First-principles data

Ni4Zn3Ga (space group Pmma, No. 51) by r²SCAN -> states at the Fermi level per eV per atom of its element (Ni 3d) 0.41, states at the Fermi level per eV per atom of its element (Zn 3d) 0.011, states at the Fermi level per eV per atom of its element (Ga 4s) 0.038, states at the Fermi level per eV per atom of its element (Ga 4p) 0.31